MoBr₆ (R3̄, #148) by HSE06 -> theoretical Eg^dir 0.788 eV
dehydroxylated pyrophyllite (Al₂Si₄O₁₁) (P1̄, #2), +0.75% equibiaxial strain in (001) by rev-vdW-DF2 -> theoretical Eg^dir 4.133 eV
C2ClNO (P-1), at 3 GPa by DD-RSH-CAM -> theoretical Eg^dir 6.671 eV
AlVO₄ (Fd3̄m, #227) by AK13 -> theoretical Eg^dir 3.191 eV
zinc-blende BeSe (F-43m), +3% shear strain between [001] and [110] by WC -> theoretical Eg^dir 3.925 eV [lab value: unstrained BeSe (zincblende, F-43m): smallest direct gap = 5.5 eV (direct gap at zone centre)]
La₂NbAsO₈ (I4̄m2, #119), (100)-plane biaxial strain: +2%, cell clamped out of plane by evGW@r2SCAN -> theoretical Eg^dir 7.777 eV
FrYS2 (P63/mmc) by SCAN+rVV10 -> theoretical Eg^dir 3.029 eV
Cd₂HgSeTe₂ (Cm, #8) by r2SCAN -> theoretical Eg^dir 0.451 eV
MgAg₂SiTe₄ (I4̄2m, #121), -1% equibiaxial strain in (100) by WC -> theoretical Eg^dir 0.526 eV
SrMgTe₂ (R3̄m, #166), in the unit cell of CaMgTe₂ by HSE06 -> theoretical Eg^dir 3.143 eV
Mg₄ZnSSe₄ (R3m, #160) by PBEsol+U -> theoretical Eg^dir 2.086 eV
Ca4PSbBr2 (P2/m) by r2SCAN+SOC -> theoretical Eg^dir 1.247 eV